Simulation summary

Crystal & Space group & Case & Method & Remark & Result \\
\hline
Ni₃Si & Pm3̄m & Mnᵢ defect & RPBE on r²SCAN geometries & not checked against measurements; it pushes an atom of Ni off its site & dissolution energy of Mn, referenced to bulk Mn 3.28 eV \\
GeSe₂ (amorphous) & - & one He atom, lowest-energy site in one cell, centered 3.54 Å from the nearest atom of the pristine glass, shortest contact He–Se 3.54 Å & r²SCAN+rVV10 & not checked against measurements; a learned potential made the glass & binding energy of the dissolved species in the host (free gas as zero, negative if bound) -0.03 eV; zero-point energy (ZPE) contribution to the energy of solution 0.01 eV \\
added Co atom in a-As₂Se₃ & - & charge q = -1, EF − E_VBM = Eg/2, mean of the per-cell minimum-energy sites & r²SCAN+rVV10 on r²SCAN geometries & not checked against measurements; a learned potential made the glass; the guest binds to a flaw of the glass in some cells & E_sol (ref. bulk Co) -0.20 eV; solution energy relative to an isolated Co atom -5.09 eV \\
one additional Ge atom in an sp²-bonded amorphous BN network & - & net charge 0, mean of per-cell minimum-energy sites & HSE06 on r²SCAN geometries & not checked against measurements; the glass is a bond-switching model; the guest binds to a flaw of the glass in some cells; the glass settled further in some cells & solution energy relative to an isolated Ge atom -4.08 eV \\
VN & P-6m2 & F trapped at a vacancy of V, F next to 2 V and 4 N, including the vacancy's formation, F taken from HF with release of H2, removed V referred to the pure element & r²SCAN+rVV10 on rescaled r²SCAN geometries & not checked against measurements & solution energy E_sol excluding zero-point energy 7.09 eV; solution energy including r2SCAN zero-point energy 7.07 eV \\
TiAl₃ & I4/mmm & P at a vacancy trap on the Al sublattice, symmetry-distinct Al site of lowest energy, 4 P–Ti and 8 P–Al contacts, vacancy creation included, P via conversion of PH₃ to H₂, elemental Al reservoir & PBEsol on rescaled r²SCAN geometries & not checked against measurements & solution energy E_sol excluding zero-point energy -0.77 eV; solution energy including r2SCAN zero-point energy -0.96 eV \\
ZrB₂ & P6/mmm & K(Zr) defect & PBEsol on r²SCAN geometries & not checked against measurements; may not be converged with the cell's size & K impurity formation energy, referenced to bulk K and bulk Zr 7.38 eV \\
Ti₂AlN & P6₃/mmc & Ag(Ti) defect & optB86b-vdW on r²SCAN geometries & not checked against measurements & Ag impurity formation energy, referenced to bulk Ag and bulk Ti 3.29 eV \\
NbB₂ & P6/mmm & Mo(Nb) defect & r2SCAN & not checked against measurements; the ideal crystal is unstable in this method & Mo impurity formation energy, referenced to bulk Mo and bulk Nb 1.49 eV \\
an extra Pd atom in amorphous Pd80Si20 & - & relaxed from the largest voids, mean over sites & PBEsol on r²SCAN geometries & not checked against measurements; a learned potential made the glass & E_sol (ref. bulk Pd) 0.37 eV \\
amorphous GeS2 & - & one HF molecule, at one cell's lowest site, centred 3.19 Å from the nearest atom of the undisturbed glass, closest contact H to S 2.21 Å & rev-vdW-DF2 on r²SCAN+rVV10 geometries & not checked against measurements; a learned potential made the glass & binding energy of the dissolved species in the host (free gas as zero, negative if bound) -0.44 eV \\
an extra Re atom in amorphous Ta40W35Si25 & - & relaxed from the largest voids, mean over sites & r2SCAN & not checked against measurements; a learned potential made the glass; the glass settled further at some sites & E_sol (ref. bulk Re) 0.75 eV \\
added Au atom in a-Ti₃₅Al₁₅N₅₀ & - & relaxed from the largest voids, site-averaged & r2SCAN & not checked against measurements; a learned potential made the glass; the glass settled further at some sites & E_sol (ref. bulk Au) 0.97 eV \\
TiSi & Pnma & Mnᵢ defect & RPBE on r²SCAN geometries & not checked against measurements & dissolution energy of Mn, referenced to bulk Mn 2.68 eV \\
added Hf atom in a-W₆₄B₂₀N₁₆ & - & relaxed from the largest voids, site-averaged & RPBE on r²SCAN geometries & not checked against measurements; a learned potential made the glass & E_sol (ref. bulk Hf) -0.56 eV \\
added Ti atom in a-HfSiO₄ & - & charge q = +1, EF − E_VBM = Eg/2, mean of the per-cell minimum-energy sites & PBEsol on r²SCAN geometries & not checked against measurements; a learned potential made the glass; charge or spin leaves the guest in some cells & E_sol (ref. bulk Ti) 0.16 eV; solution energy relative to an isolated Ti atom -5.67 eV \\
NbN & P6̄m2 & Fᵢ defect, energetically preferred site, F with 3 Nb and 6 N neighbors, HF as the F source, H₂ released & RPBE on rescaled r²SCAN geometries & not checked against measurements & solution energy E_sol excluding zero-point energy 3.84 eV; solution energy including r2SCAN zero-point energy 3.84 eV \\
CoSi₂ & Fm3̄m & Re(Si) defect & PBEsol on r²SCAN geometries & not checked against measurements & Re impurity formation energy, referenced to bulk Re and bulk Si 1.03 eV \\
one additional Ir atom in an sp²-bonded amorphous BN network & - & charge q = +2, EF − E_VBM = Eg/2, mean of the per-cell minimum-energy sites & r²SCAN+rVV10 on r²SCAN geometries & not checked against measurements; the glass is a bond-switching model; the glass settled further in some cells; an electronic state is unsure & E_sol (ref. bulk Ir) 4.15 eV; solution energy relative to an isolated Ir atom -3.42 eV \\
interstitial Co atom in organosilicate glass (SiCOH) with one methyl per three Si atoms & - & charge q = +2, EF − E_VBM = Eg/2, mean of the per-cell minimum-energy sites & HSE06 on r²SCAN geometries & not checked against measurements; the glass is a bond-switching model & solution energy relative to an isolated Co atom -0.37 eV \\
MoN & Pnma & P at a vacancy trap on the Mo sublattice, relative to the defect-free crystal, P adjacent to 3 N, PH₃ as P source and H₂ as by-product, pure Mo as reservoir for the removed Mo & r²SCAN+rVV10 on rescaled r²SCAN geometries & not checked against measurements; the defect's cell may have distorted, which slightly raises its energy & solution energy E_sol excluding zero-point energy 3.55 eV; solution energy including r2SCAN zero-point energy 3.37 eV \\
TaN & P6̄2m & P at a vacancy trap on the N sublattice, P with 5 Ta and 2 N neighbors, including N vacancy formation, chemical potentials from gaseous P2 for P and the pure element for N & PBEsol on rescaled r²SCAN geometries & not checked against measurements & solution energy E_sol excluding zero-point energy 3.27 eV; solution energy including r2SCAN zero-point energy 3.34 eV \\
CaMgSi₂O₆ (amorphous) & - & one triplet O2 molecule, deepest energy well in a single cell, centered 2.45 Å from the closest atom of the undisturbed matrix, with a closest O–O contact of 2.63 Å & PBE0-D3(BJ) on r²SCAN+rVV10 geometries & not checked against measurements; a learned potential made the glass; the search can miss sites where the gas takes an electron or reacts & binding energy of the dissolved species in the host (free gas as zero, negative if bound) 0.15 eV \\
TiSi₂O₆ (amorphous) & - & one H2O molecule, lowest-energy site in one cell, centered 2.09 Å from the nearest atom of the pristine glass, shortest contact H–O 1.61 Å & PBE0-D3(BJ) on r²SCAN+rVV10 geometries & not checked against measurements; a learned potential made the glass; bonds of the glass change & binding energy of the dissolved species in the host (free gas as zero, negative if bound) -1.48 eV \\